compound; space group; method; result
La3Pt4Ge4; Immm; DFT (PBEsol); density of states within about 0.4 eV of the Fermi energy 0.666 states/eV per atom
V2CoOs; P4/mmm; DFT (PBEsol); "density of states within about 0.4 eV of the Fermi energy 1.085 states/eV per atom; spin polarization near the Fermi level 13.53 %; highest spin moment of any atom 1.313 μB; mL (most magnetic element) 0.061 μB; E_mix (ref. VCo and VOs, both Pm-3m) -26.09 meV/atom"